DFT results

| compound | symmetry | case | functional | remark | result |
|---|---|---|---|---|---|
| 4H-carborundum | - | Cl atom occupying a C lattice site adjacent to a F interstitial defect, 4H polytype, charge -1, spin 1/2, on the hexagonal site of C, about C1 symmetry, nucleus: F with 1 Si at 1.77 Å, part of the defect, 2.84 Å from the atom with the most spin | DD-PBE0 on HSE06 geometries | - | isotropic part of the fluorine-19 hyperfine coupling -2.39 MHz; axial component b of the fluorine-19 hyperfine interaction (A∥ = a_iso + 2b) 1.23 MHz; spin density integrated over the atom's Voronoi cell 0.004 electrons |
| polar orthorhombic hafnium dioxide | #29 | F atom occupying an O lattice site adjacent to a Sc atom occupying a Hf lattice site, charge +1, spin 1/2, on the O site with 3 Hf at a mean 2.10 Å, about C1 symmetry, nucleus: F with 1 Sc at 2.15 Å, 2 Hf at 2.24 to 2.26 Å and 1 O at 2.47 Å, part of the defect, 2.96 Å from the atom with the most spin | DD-PBE0 on HSE06 geometries | a lower, rearranged state exists; the electron may be partly the host's own | isotropic part of the fluorine-19 hyperfine coupling -2.37 MHz; axial component b of the fluorine-19 hyperfine interaction (A∥ = a_iso + 2b) 1.85 MHz; spin density integrated over the atom's Voronoi cell -0.001 electrons |
| alpha-Al2O3 | R-3c | F on O's site next to Zr on Al's site, charge +1, spin 1/2, about C1 symmetry, nucleus: F with 2 Al at 1.79 to 1.98 Å and 1 Zr at 2.12 Å, part of the defect, 2.12 Å from the atom with the most spin | r2SCAN on HSE06 geometries | in a test radical the isotropic part was over 25% off the all-electron value | isotropic part of the fluorine-19 hyperfine coupling 210 MHz; axial component b of the fluorine-19 hyperfine interaction (A∥ = a_iso + 2b) 60.2 MHz |
| HfSiO4 | I41/amd | B on Si's site next to F on O's site, charge +1, spin 1/2, about Cs symmetry, nucleus: F with 2 Hf at 2.10 to 2.23 Å, 1 B at 2.23 Å and 1 O at 2.39 Å, part of the defect, 2.42 Å from the atom with the most spin | HSE06 | in a test radical the isotropic part was over 25% off the all-electron value | isotropic part of the fluorine-19 hyperfine coupling -18.0 MHz; axial component b of the fluorine-19 hyperfine interaction (A∥ = a_iso + 2b) -2.00 MHz |
| InGaZnO4 | P2/m | Li on Zn's site next to interstitial F, Ga and Zn ordered in rows, charge +1, spin 3/2, about C1 symmetry, nucleus: F with 1 Li at 1.87 Å, 1 Ga at 1.92 Å and 1 Zn at 1.99 Å, part of the defect, 2.32 Å from the atom with the most spin | r2SCAN on HSE06 geometries | in a test radical the isotropic part was over 25% off the all-electron value | isotropic part of the fluorine-19 hyperfine coupling 26.8 MHz; axial component b of the fluorine-19 hyperfine interaction (A∥ = a_iso + 2b) -20.1 MHz |
| cubic Y2O3 | Ia-3 | F on O's site next to interstitial H, charge -1, spin 1/2, about C1 symmetry, nucleus: F with 4 Y at 2.35 to 2.46 Å and 1 H at 2.48 Å, part of the defect, 2.35 Å from the atom with the most spin | DD-PBE0 on HSE06 geometries | - | isotropic part of the fluorine-19 hyperfine coupling 9.08 MHz; axial component b of the fluorine-19 hyperfine interaction (A∥ = a_iso + 2b) 1.59 MHz; spin density integrated over the atom's Voronoi cell 0.004 electrons |
| hexagonal La2O3 | P-3m1 | F on O's site next to a vacancy of La, charge -3, spin 1/2, on the O site with 4 La at a mean 2.39 Å, about Cs symmetry, nucleus: F with 3 La at 2.48 to 2.49 Å, part of the defect, 2.48 Å from the atom with the most spin | r2SCAN on HSE06 geometries | in a test radical the isotropic part was over 25% off the all-electron value | isotropic part of the fluorine-19 hyperfine coupling 27.2 MHz; axial component b of the fluorine-19 hyperfine interaction (A∥ = a_iso + 2b) 27.7 MHz |